With r2SCAN+rVV10, we obtain for the anatase polymorph of TiO2 with 1 Be and 2 Sb incorporated substitutionally at Ti sites for every 8 formula units (most favorable arrangement found, P1 symmetry, no external stress) (remark: not checked against measurements) a shortest crystallographic axis length of 3.811 Å, a middle value of the three lattice constants of 3.813 Å, a length of the longest unit-cell vector of 9.649 Å, a cell volume divided by the number of formula units of 35.04 Å^3 and a largest deviation of an atom from its ideal position of 0.88 Å.